DFT results

compound; symmetry; theory; calculated band-gap energy [eV]
Li2TlYO4; I-4m2, #119; DFT-HSE06; 1.6
Li12(PO2S2)(PO4)3; Cm; r2SCAN+rVV10; 5.2